GGA-PBEsol gives the band of the bend of OH bonded to Hf and Si (one mode per cell) at the reacting site before the step O-HfCl3* + Me2NNH2 → O-HfCl2(NHNMe2)* + HCl (earlier: HfCl4 binds at O-H and loses Cl as HCl) on α-cristobalite SiO2(101) with 4.9 single silanols per nm² (1.6 nm² cell) (remark: such values missed their lab check in r2SCAN+rVV10) a harmonic wavenumber of 1152 cm-1.
rev-vdW-DF2 gives the band of the bend of OH bonded to two Hf (the higher in wavenumber of 2 such; 2 modes per cell) at the reacting site after the step O-H* + MoOCl4 → O-MoOCl3* + HCl on hydroxylated monoclinic HfO2(-111), with 2.3 terminal OH and 2.3 bridging OH per nm² (1.3 nm² cell) (remark: such values missed their lab check in r2SCAN+rVV10; other bonds also changed, which the equation doesn't show; the product may have lower forms) a harmonic wavenumber (intensity-weighted mean) of 982 cm-1.
rev-vdW-DF2 predicts that the band of the antisymmetric Ge-Si stretch of SiH bonded to two Ge and Si (mixed with the motion of the slab's own bonds; one mode per cell) at the reacting site after the step SiH2* → SiH* + H* (bridging neighbouring atoms of two dimers in one row (Ge and Ge)) on otherwise clean Si(001)-2×1 (2.4 nm² cell) (remark: the product may have lower forms) has a harmonic wavenumber of 330 cm-1.
r2SCAN+rVV10 predicts that a gain peak (mostly the antisymmetric C-H stretch of CH3 bonded to N) in the infrared difference spectrum (after less before, reacting groups only, field normal to the surface, 20 cm-1 line width) of the step O-H* + Hf(NMe2)4 → O-Hf(NMe2)3* + HNMe2 on OH/NH-terminated β-Si3N4(0001) (6.0 OH nm⁻², 6.0 NH nm⁻²) (slab model with a cell area of 1.5 nm²) (remark: such values missed their lab check in r2SCAN+rVV10; the product may have lower forms) has a harmonic wavenumber of 2997 cm-1.